Calculated properties

We ran DFT (r2SCAN) on NaZn4Sb2 in R-3m and found that its crystal density is 5.652 g cm⁻³, its average nearest-neighbor distance ⟨d_NN⟩ is 2.739 angstrom, its length of lattice vector a is 4.757 angstrom, its unit-cell parameter c is 23.75 angstrom and its average first-shell bond length around the Zn site is 2.881 angstrom.
We ran PBE+D3(BJ) on Bi2OTe2 in P4/nmm and found that its crystal density is 8.238 g cm⁻³, its average nearest-neighbor distance ⟨d_NN⟩ is 2.725 angstrom, its length of lattice vector a is 4.197 angstrom, its unit-cell parameter c is 15.77 angstrom and its average first-shell bond length around the Te site is 3.031 angstrom.
We ran DFT (PBE) on MgCAg3 in Pm-3m and found that its crystal density is 7.258 g cm⁻³, its average nearest-neighbor distance ⟨d_NN⟩ is 2.356 angstrom, its length of lattice vector a is 4.351 angstrom and its ⟨d_NN⟩ (Ag site, 2-fold coordination) is 2.175 angstrom.
We ran DFT (PBEsol) on SnPbSi2O8 in Imm2 and found that its crystal density is 6.735 g cm⁻³, its average nearest-neighbor distance ⟨d_NN⟩ is 1.817 angstrom, its length of lattice vector a is 6.421 angstrom, its unit-cell parameter b is 6.517 angstrom, its unit-cell parameter c is 6.010 angstrom and its ⟨d_NN⟩ (Pb site, 6-fold coordination) is 2.114 angstrom.